Calculated properties

compound	symmetry	theory	stiffness coefficient c11 [GPa]	stiffness coefficient c12 [GPa]	stiffness coefficient c13 [GPa]	stiffness coefficient c22 [GPa]	stiffness coefficient c23 [GPa]	stiffness coefficient c33 [GPa]
Zr3Rh2PdIn2Al	#38	r²SCAN	150	113	123	214	96.7	226